According to GGA-PBEsol, Ni₅PdFe₆ [Cmmm] has a net magnetization of 1.6 μB/atom.
At the TM level, neutral V_Te (next to 2 Rh, 1 Ru and 1 Te) in RhRuTe₄ [P2₁/c] (24-atom simulation cell, with respect to the elemental phases) (remark: doubtful: it includes the strain energy of another functional's geometry) shows a formation enthalpy of 2.6 eV.
According to HSE06 hybrid DFT, the (010) surface of Sc2IrCoGa4 [Amm2] (8.1 Å film) has a DOS near EF (about ±0.2 eV) of 0.455 states/eV per atom.
According to GGA-PBEsol, AlFe₂Ti₃ [P4/mmm] has a volume per atom of 14 Å³/atom.
At the BLYP level, a neutral S vacancy (site 2 of 3) in Sn3PtS7Te [R3m] (24-atom cell, from the pure elements) (remark: doubtful: it includes the strain energy of another functional's geometry) shows a formation enthalpy of 0.7 eV.
According to DFT-LDA, neutral V_Sb (site 2 of 3) in Ga₃In₄As₄Sb₃ [Cm] (42-atom simulation cell, with respect to the elemental phases) (remark: doubtful: it includes the strain energy of another functional's geometry) has a formation enthalpy of 1.6 eV.
At the r2SCAN meta-GGA level, neutral Ni_Rh (site 1 of 3) in Ni₂Rh₅ [I4/mmm] (35 atoms/cell) shows a DOS near EF (about ±0.4 eV) of 1.299 states/eV per atom, a spin polarization near the Fermi level of -15.49 %, a M_tot per cell of 18.05 μ_B and a largest single-site spin moment (m_max) of 0.941 μ_B.
At the r2SCAN meta-GGA level, a (112̄0)-oriented PdVS₂ surface [P6̄m2] (d_slab = 7.7 Å) shows a mean distance to the closest neighbouring atom of 2.264 Å, a distance between the top and bottom atomic planes of the slab of 6.485 Å and a shortest interatomic distance of 2.208 Å.